Computed values

At the B2GP-PLYP-D3(BJ)//ωB97X-D3(BJ) level, the gas-phase dissociative ionization e⁻ + Si(OH)2(OEt)2 → Si(OH)(OEt)2⁺ + OH + 2 e⁻ (remark: not checked against measurements) shows a thermodynamic threshold (T = 0 K) of 11.81 eV.
At the HSE06 level, tin substituting for titanium in anatase titania [I4$_{1}$/amd, no. 141] shows a minimum Sn–O interatomic distance in charge state +2 of 1.97 Å, a Sn off-site displacement, q = +2 of 0.11 Å, a minimum Sn–O interatomic distance in charge state 0 of 2.02 Å and a Sn off-site displacement, q = 0 of 0.01 Å.
According to CCSD(T)//ωB97X-D3(BJ), the gas-phase bond fission of CoOBr$_{2}$ yielding CoOBr + Br (remark: not checked against measurements; some of this molecule's thresholds have a large triples correction) has a bond strength (BDE, 0 K) of 1.37 eV.
At the transition-state theory on r²SCAN+rVV10 level, the reaction Si-C + H2 → Si-H + H-C of one molecule with one Si-C bond in amorphous SiBCN with 8% H (modelled as Si28B24N54C8H10) (at one 1.9 Å bond picked as typical, with the attacked Si bonded to 3 N and 1 C, and the leaving C to 2 B and 2 Si at angles of 99°, 107° and 119° to the bond) (remark: not checked against measurements; the glass is a bond-switching model; other bonds change too; no tunnelling or back reaction) shows a log₁₀ A (pre-exponential factor A in s⁻¹, with zero-point correction, 25 °C) of 9.6, a log₁₀ A (pre-exponential factor A in s⁻¹, with zero-point correction, 400 °C) of 10.0 and a log₁₀ A (pre-exponential factor A in s⁻¹, with zero-point correction, 900 °C) of 9.9.
At the r2SCAN level, Ag migration by the interstitial mechanism in wurtzite AlN [P63mc] (path: the lowest for long-range travel within one plane, charge +1) (remark: not checked against measurements) shows a migration energy E$_{m}$ at ΔV/V$_{0}$ = -1.5% (hydrostatic) of 1.014 eV, a migration energy E$_{m}$ at ΔV/V$_{0}$ = +1.5% (hydrostatic) of 0.919 eV, a migration energy at -2% biaxial strain in the (001) plane of 1.106 eV, a migration energy at +2% biaxial strain in the (001) plane of 0.840 eV, a diffusion barrier for the most favourable orientation under uniaxial [100] loading, strain -1% of 0.995 eV and a diffusion barrier for the most favourable orientation under uniaxial [100] loading, strain +1% of 0.944 eV.
At the ωB97X-D3(BJ) level, gaseous RhCp(cod)⁺ (doublet, cation of: (1,5-cyclooctadiene)(cyclopentadienyl)rhodium) shows a shortest distance from the central rhodium atom to a ligand carbon atom of 2.183 Å, a longest centre–ligand distance r$_{max}$(Rh–C) of 2.242 Å and a Cp-Rh-cod angle of 164 degrees.
According to r2SCAN, an O atom (neighbours Ga at 1.88 Å (which has 5 O), Zn at 1.89 Å (3 O), Zn at 2.11 Å (4 O), In at 2.36 Å (6 O); 2.41 Å from the defect) at an O vacancy holding one H (charge +1; as H on metal; the missing O was bonded to 1 Ga and 3 Zn; nearest metals Zn at 1.7 Å, Zn at 1.9 Å, Zn at 2.1 Å, Ga at 2.7 Å and In at 3.5 Å) in amorphous phase of In-Ga-Zn-O with 1:2:1 cation stoichiometry (remark: not checked against measurements; a learned potential made the glass; without the cell's charged background, about 0.2 eV higher per unit of positive charge; with the core hole its sign may differ) has an initial-state O 1s core-level binding energy shift relative to the O average in the defect-free film of -0.06 eV and an initial-state O 1s core-level shift (CLS) from the same atom's binding energy in the pristine structure of 0.81 eV.
According to HSE06 ΔSCF on r²SCAN geometries, interstitial hydrogen next to magnesium substituting for zinc in wurtzite zinc(II) oxide [P6$_{3}$mc, no. 186] (charge +1, atom: Zn with 4 O at 1.90 to 2.26 Å and 3 Zn at 2.73 to 2.74 Å, 2.1 Å from the defect) (remark: such values missed their lab check, which had only other elements) has a Zn 2p XPS chemical shift relative to the defect-free host of 1.11 eV.
According to RPBE//rev-vdW-DF2, the reaction (CH3)2NNH2* → CH3N(CH2)NH2* + H* on Ru(0001) (remark: not checked against measurements) has a reaction energy with each species adsorbed separately of -0.31 eV.
At the r²SCAN+rVV10 level, SiMe2(NMe2)2 adsorbed on amorphous SiO2 with 2.1 OSiMe3 and 2.1 OH per nm² (coverage 0.69 per nm², intact) (remark: one small patch, and a learned potential made the glass; the surface is metastable, as it has a lower form) shows a distortion energy of the surface on adsorption of 0.57 eV, an adsorbate deformation energy of 0.20 eV, an adsorbate-surface interaction energy E$_{int}$ at the adsorbed geometry of -1.54 eV and a dispersion component of the adsorption energy from the nonlocal correlation functional of -0.64 eV.
According to optB88-vdW//rev-vdW-DF2, the reaction CN* → C* + N* on Mo/Si-terminated tetragonal MoSi2(110) (remark: the same calculation in rev-vdW-DF2 missed its lab check) has an intrinsic activation energy of the surface step, from the adsorbed reactant of 1.35 eV.
At the r2SCAN level, cerium dioxide (CeO$_{2}$) [Fm-3m, no. 225] (fluorite-type structure, in tension along [111], other stresses relaxed) shows a transverse strain ε$_{⊥}$ orthogonal to [1-10] and the load under an applied tensile strain of 1% of -0.4 %, a transverse strain ε$_{⊥}$ orthogonal to [1-10] and the load under an applied tensile strain of 2.5% of -0.9 %, a transverse strain ε$_{⊥}$ orthogonal to [1-10] and the load under an applied tensile strain of 5% of -1.6 %, a transverse strain ε$_{⊥}$ orthogonal to [1-10] and the load under an applied tensile strain of 7.5% of -2.3 %, a transverse strain ε$_{⊥}$ orthogonal to [1-10] and the load under an applied tensile strain of 10% of -2.8 % and a transverse strain ε$_{⊥}$ orthogonal to [1-10] and the load under an applied tensile strain of 12.5% of -3.3 %.